Computed values

tetragonal Hf2 Ni1 Ru1 (space group P4/mmm)
functional: r2SCAN
Hf 5d partial density of states at the Fermi level per eV per Hf atom: 0.54
Ni 3d partial density of states at the Fermi level per eV per Ni atom: 0.61
Ru 4d partial density of states at the Fermi level per eV per Ru atom: 0.20

hexagonal Al3 Cr1 Ge2 Zr3 (space group P-62m)
functional: r2SCAN
remark: metallic, and in good metals electrons carry most of the heat
ratio of bulk modulus to shear modulus: 1.76
v_l: 6.10 km s⁻¹
v_t: 3.47 km s⁻¹
mean sound velocity v_m: 3.86 km s⁻¹
Debye temperature: 443 K
κ_ph,min: 1.1 W/(m·K)

monoclinic F4 Pd1 Tl2 (space group C2/m)
functional: HSE06
calculated E_g: 3.35 eV

orthorhombic Au2 Rh2 Y5 (space group Cmce)
functional: r2SCAN
number of 4d electrons per yttrium atom in filled states: 2.0
yttrium 4d band centre (filled states only, Fermi level at zero): -2.22 eV
number of 4d electrons per rhodium atom in filled states: 8.5
rhodium 4d band centre (filled states only, Fermi level at zero): -2.53 eV
number of 5d electrons per gold atom in filled states: 9.6
gold 5d band centre (filled states only, Fermi level at zero): -5.12 eV

monoclinic Ga3 Mg2 Rh1 (space group C2/c)
functional: r2SCAN
formation enthalpy: -0.35 eV per atom

La2CoRh4P3 (space group P-4m2)
functional: r2SCAN
μ_0M_s: 0.17 T
spin polarization of the density of states at the Fermi level: -19 %

monoclinic La1 Te3 Ti1 (space group C2/m)
functional: r²SCAN+rVV10
number of 5d electrons per lanthanum atom in filled states: 2.0
number of 4f electrons per lanthanum atom in filled states: 0.2
lanthanum 4f band centre (filled states only, Fermi level at zero): -1.81 eV
number of 3d electrons per titanium atom in filled states: 2.8
titanium 3d band centre (filled states only, Fermi level at zero): -1.84 eV
number of 5s electrons per tellurium atom in filled states: 1.7

rhombohedral Ag4 Ca1 P2 (space group R-3m)
functional: r2SCAN
bulk modulus: 76 GPa

orthorhombic C4 Hf1 Nb3 (space group Cmmm)
functional: r2SCAN
C11: 561 GPa
C12: 126 GPa
C13: 196 GPa
C22: 649 GPa
C23: 122 GPa
C33: 566 GPa

monoclinic Ni8 P2 Sc1 (space group C2/m)
functional: r2SCAN
CIELAB lightness L*: 81
CIE a*: 0.00
yellowness (b*): 5
chroma (C*_ab): 5

MoMnGe (space group I4/mmm)
functional: r2SCAN
principal EFG component V_zz at the Mo site: -8.98 ×10²¹ V/m²
asymmetry parameter η of the Mo EFG tensor: 0.00
absolute value of the nuclear quadrupole coupling constant of molybdenum: 4.78 MHz
highest-frequency Mo NQR line: 1.43 MHz
principal EFG component V_zz at the Mn site: -4.00 ×10²¹ V/m²
asymmetry parameter η of the Mn EFG tensor: 0.86

C20H12CuN2O4 (space group P21/c)
functional: r²SCAN+rVV10 shifted to the HSE06 gap
direct-transition absorption onset at α = 1 × 10⁴ cm⁻¹: 3.50 eV
calculated absorption threshold measured from the band-gap energy: 0.00 eV
direct-transition absorption onset at α = 10 × 10⁴ cm⁻¹: 4.64 eV
α_dir(589 nm): 0.00 per μm
limiting efficiency of a 0.5-micrometre-thick solar cell based on the direct absorption spectrum: 0.4 %